Calculated properties

Formula  Space group  Case  Functional  Remark  Result
LiHg2TlTe4  I-42m  -  r²SCAN  -  hole effective mass m$_{h}$* harmonically averaged over directions 0.152 m₀; G$_{VRH}$ 11.79 GPa; modulus of elasticity (Hill average) 31.34 GPa; c$_{11}$ 38.95 GPa; c$_{12}$ 25.68 GPa
Hf8Ru3Pd  P4/mmm  -  GGA-PBEsol  -  formation energy -0.47 eV per atom
hexagonal CoMnSi  P-62m  -  WC  doubtful: it includes the strain energy of another functional's geometry  formation energy -0.43 eV per atom
hexagonal MoWS$_{2}$Se$_{2}$  P-6m2  -  r²SCAN+D3(BJ)  -  a-axis length 3.234 Å; c-axis length 12.68 Å; mass per unit volume 7.255 g/cm^3; average distance from each atom to its closest neighbor 2.467 Å
alpha-GeSe  -  +1.5% [010] uniaxial strain, lateral dimensions fixed  r²SCAN  -  m$_{e}$* 0.26 m₀
NiAgCu2Al6  P3m1  -  r²SCAN  -  formation energy -0.25 eV per atom
monoclinic PdPtGeSi  Pm  +2% strain applied along the [001] axis  r²SCAN  -  a-axis length 5.686 Å; unit-cell edge length b 3.546 Å; c-axis length 6.236 Å; mass per unit volume 10.62 g/cm^3; average distance from each atom to its closest neighbor 2.463 Å; shortest Pt–neighbor distance in the first coordination shell 2.401 Å
tetragonal V$_{2}$KS$_{2}$O  P4/mmm  -0.8% isotropic strain within the (001) plane  HSE03  -  theoretical band-gap energy 0.00 eV
rhombohedral AlZnSbS  R3m  -  PET-OMat-S (machine-learned potential)  without LO-TO splitting  highest Γ-point phonon frequency 401 cm^-1
RbZnAuTe2  Cmme  +2.4% biaxial strain in the (010) plane  r²SCAN  -  average volume per atom 34.6 Å³ per atom
B2 AlPd  -  +0.5% strain applied along the [111] axis  r²SCAN+rVV10  -  DOS near E$_{F}$ (about ±0.2 eV) 0.298 states/eV per atom; avg. Fermi velocity v$_{F}$ 11.00 10⁵ m/s; elastic strain energy 0.262 meV/atom; σ (uniaxial, tension positive) 1.247 GPa
NbTaRb₂O₆  Imm2  -  mBEEF  doubtful: it includes the strain energy of another functional's geometry  formation energy -2.73 eV per atom